Simulation summary

| Compound | Space group | Theory | Magnetization M [μ_B/atom] |
|---|---|---|---|
| Ce2Ti2SiO9 | C2/m | r2SCAN+U | 0.00 |
| trigonal Tl3SrMn2Cl9 | P-3m1 | r2SCAN+U+rVV10 | 0.00 |
| monoclinic Co7Al3 | C2/m | r2SCAN | 1.06 |
| TaNb6Co6 | R-3m | r2SCAN | 0.00 |